A Zn atom (neighbours O at 1.98, 2.05, 2.08 and 2.09 Å; H at 1.75 Å; nearest metal Ga at 3.03 Å; 1.75 Å from the defect) at interstitial H (charge -1; as H on metal; nearest metals Zn at 1.8 Å, In at 1.9 Å, Ga at 2.6 Å, Zn at 2.7 Å and Ga at 3.4 Å) in amorphous InGaZnO4 of low density (5.53 g/cm³) was studied in HSE06 ΔSCF on r²SCAN geometries (remark: not checked against measurements; a learned potential made the glass; usually not the lowest form at this charge; without the cell's charged background, about 0.2 eV higher per unit of positive charge), where its core-level Zn 2p binding-energy shift (relative to its element's mean in the defect-free film) equals 0.12 eV.